compound & system & method & remark & ΔE$_{rxn}$ (separated reactants → adsorbed products) [eV] \\
\hline
pristine Ru(0001) & reaction Ru(EtCp)(NC4H4) → C11H12NRu* + H* (by C-H scission; Ru(EtCp)(NC4H4) = (ethylcyclopentadienyl)(pyrrolyl)ruthenium) at a full inhibitor layer of butanethiol (bound by BuSH → C4H9S* + ½ H2; 5.7 per nm²), less one molecule per cell,, cell footprint 1.57 nm² & optB88-vdW//r2SCAN+rVV10 & not checked against measurements & -0.24 \\